[RPBE+D4] Co diffusion along the coincidence interface of Cu(111) with two sheets of 2H-MoS2, matched at 19:12 surface cells, rotated by 6.6°, MoS2 strained by -0.2% and -0.2% (remark: the same calculation in r2SCAN missed its lab check; an idealized interface): Co_Cu–V_Cu pair migration barrier along [-101] = 1.30 eV, Co_Cu–V_Cu pair migration barrier along [1-21] = 1.30 eV, activation energy for migration of the Co interstitial or interstitialcy along [-101] = 1.49 eV, activation energy for migration of the Co interstitial or interstitialcy along [1-21] = 1.49 eV
[r2SCAN on r2SCAN+rVV10 geometries] 2H-WSe2 (P63/mmc) with a substitutional Fe_W density of 6.7×10²⁰ cm⁻³ (4.17% of the W sublattice), bulk layered crystal, periodic array of neutral dopants, at the undoped r2SCAN+rVV10 lattice, site symmetry -6m2, no spin-orbit coupling (remark: not checked against measurements; another form is close in energy, and other methods may prefer it; the valence band edge is ill-defined): dopant-induced shift ΔE of the lowest-lying sublevel of the majority-spin valence-band edge = -0.174 eV, spectral weight (SW) of the lowest-energy majority-spin level arising from VBM splitting = 68 %, energy shift on doping of the second-lowest component of the split valence band maximum in the majority-spin channel = 0.546 eV, 2nd-lowest E_v sublevel spectral weight (majority spin) = 28 %
[r²SCAN] beta-Ga2O3 (C2/m), Ge on Ga's site next to Zn on Ga's site, charge 0, on the Ga site with 4 O at 1.84 to 1.87 Å, atom: Ge with 4 O at 1.74 to 1.79 Å, part of the defect: Ge Bader charge q (ground state) = 2.44 e
[LDA] AlN (wurtzite), Y content 8.33% of cation sites, (0001) film at +2% biaxial strain, one quasi-random Al44Y4N48 cell, lowest unconstrained path found for polarization reversal in 48 formula units (remark: not checked against measurements): transition-state energy for polarization switching, relative to the initial polar state = 65.7 meV per formula unit
[HSE06 on r2SCAN geometries] amorphous In-Zn oxide (In:Zn = 5:1), O atom (bonded to 4 In; 2.45 Å from the defect) at an O vacancy (charge +2; the missing O was bonded to 3 In and 1 Zn; nearest metals In at 2.2 Å, In at 2.3 Å, Zn at 2.7 Å, In at 2.7 Å and In at 3.4 Å) (remark: such values missed their lab check; a learned potential made the glass): ¹⁷O quadrupole coupling C_Q (eQV_zz/h) = 2.88 MHz
[r²SCAN] silicon nitride (P31c, No. 159), α-Si3N4-type structure, in shear on (11-20) along [0001], other stresses relaxed (remark: the indices depend on the axes' setting, which may be turned 180° about c from the usual one): G (small strain) = 136 GPa
[HSE] As on the Ga site near the interface of Al2O3 on As-terminated GaAs(001), 5.2 Å into the GaAs from interface 2, the lower As-terminated (001) face of GaAs against Al2O3, at a site bonded to 4 As (remark: one site in one model; this method missed its lab check): defect level (+1/0) above E_V of a-Al2O3 = 4.31 eV, (+1/0) charge transition level below the CBM of amorphous Al2O3 = 1.13 eV
[r2SCAN+rVV10] hydroxylated wurtzite ZnO(0001), with 5.6 bridging OH per nm², surface O atom (bonded to 2 H and Zn; donating an H bond to O; 0.6 Å above the adsorbate-free surface's top heavy atom) beside intact adsorbed CO, coverage 0.92 per nm² (remark: the slab has an unscreened polarization field; a bond of the surface opens): shortest O–H bond length = 0.96 angstrom, O-H bond length (max) = 1.03 angstrom, r(O-Zn) = 2.07 angstrom, H···O distance of the donated hydrogen bond = 1.53 angstrom
[HSE06 on r2SCAN geometries] amorphous InGaZnO4 of low density (5.24 g/cm³), Zn atom (bonded to 5 O; to 4 O without the defect; 3.78 Å from the defect) at an O vacancy holding one H (charge -1; as H on metal; the missing O was bonded to 2 In and 1 Zn; nearest metals In at 1.5 Å, In at 1.8 Å, Zn at 2.1 Å, Ga at 3.3 Å and Zn at 3.5 Å) (remark: such values missed their lab check; a learned potential made the glass; it may ionize in a larger cell; metals trap two of the electrons, and in HSE06 such forms are almost never as stable as charge +1): electric quadrupole interaction constant C_Q(⁶⁷Zn) = -22.0 MHz
[LAK on r2SCAN geometries] a-Ga-Zn-O (cation ratio Ga:Zn = 1:5), O atom (bonded to 1 Ga and 2 Zn; 3.60 Å from the defect) at interstitial H (charge -1; as H on metal; nearest metals Zn at 1.7 Å, Zn at 1.7 Å, Zn at 2.2 Å, Zn at 2.8 Å and Zn at 3.4 Å) (remark: such values missed their lab check; a learned potential made the glass; usually not the lowest form at this charge): ¹⁷O quadrupole coupling C_Q (eQV_zz/h) = -4.47 MHz
[r²SCAN] a-In-Ga-O (cation ratio In:Ga = 3:1), In atom (bonded to 6 O; to 5 O without the defect; 2.55 Å from the defect) at interstitial H (charge +1; as a hydroxyl; nearest metals Ga at 2.2 Å, In at 2.6 Å, In at 3.0 Å, Ga at 3.1 Å and In at 3.2 Å) (remark: not checked against measurements; a learned potential made the glass; without the cell's charged background, about 0.2 eV higher per unit of positive charge; with the core hole its sign may differ): In 1s binding energy shift in the initial-state approximation, relative to the In mean in the pristine film = -0.22 eV, initial-state In 1s core-level binding energy shift relative to the same atom in the defect-free structure = -0.19 eV
[rev-vdW-DF2//r2SCAN+rVV10] octafluorocyclobutane adsorbed on hydroxylated monoclinic HfO2(001), with 7.6 bridging OH per nm², coverage 0.95 per nm², intact (remark: not checked against measurements): E_ads (negative for stable adsorption) = -0.32 eV
[r²SCAN] amorphous In-Ga-Zn oxide (In:Ga:Zn = 2:1:2), In atom (bonded to 6 O; 2.22 Å from the defect) at an O vacancy holding one H (charge +1; as H on metal; the missing O was bonded to 3 In and 1 Zn; nearest metals In at 1.8 Å, Zn at 2.0 Å, In at 2.2 Å, Ga at 3.5 Å and Zn at 3.7 Å) (remark: such values missed their lab check, which had only other elements; a learned potential made the glass; includes a lasting rearrangement of the glass): ¹¹⁵In quadrupolar coupling constant C_Q = -150 MHz, EFG asymmetry parameter η = 0.73
[r²SCAN] single Cl atom inserted into amorphous Ti35Si22N43, in one cell, at the most stable site, with nearby atoms Ti 2.45, Ti 2.55, Ti 2.61, Ti 2.70 Å away, without zero-point energy (remark: not checked against measurements; a site's energy may be too low, if the glass itself settled; a most stable site has a host atom moved to another place, and a lower one may have been missed; a learned potential made the glass): solution energy per atom at the most stable site relative to Cl2 gas = -1.08 eV
[LAK on r2SCAN geometries] In-Ga-Zn oxide (amorphous, 1:3:6 metal atomic ratio), O atom (bonded to 1 In and 3 Zn; 3.55 Å from the defect) at interstitial H (charge -1; as H on metal; nearest metals Zn at 1.7 Å, Zn at 1.9 Å, Zn at 2.0 Å, Zn at 3.1 Å and Zn at 3.4 Å) (remark: such values missed their lab check; a learned potential made the glass; usually not the lowest form at this charge; includes a lasting rearrangement of the glass): ¹⁷O quadrupole coupling C_Q (eQV_zz/h) = 4.20 MHz
[B2GP-PLYP-D3(BJ)//ωB97X-D3(BJ)] Cr(CO)4 + PF3 dissociation channel of the isolated Cr(CO)4(PF3) molecule (remark: not checked against measurements): 0 K bond dissociation energy = 1.77 eV